First-principles data

crystal, symmetry, case, theory, result
ZrTiSn, I4/mmm, -, r2SCAN, electronic DOS in a window of about ±0.2 eV centered on the Fermi energy 0.583 states/eV per atom; spin polarization P close to the Fermi level -14.66 %
monoclinic Sc2Bi2Sb2Te9, Cm, "freestanding sheet, 2L", HSE06+D3(BJ), EA 4.1 eV
Zr6TiC7, R-3m, "neutral N interstitial, 42-atom cell, from the pure elements", r2SCAN, defect formation enthalpy ΔH_f 1.8 eV
rhombohedral Ta4Nb2VC7, R3m, -, PBEsol, electronic DOS in a window of about ±0.4 eV centered on the Fermi energy 0.368 states/eV per atom